crystal  case  theory  S-Cl distance [Å]
gaseous SCl⁺  triplet, cation of: sulfur monochloride  ωB97X-D3(BJ)  1.867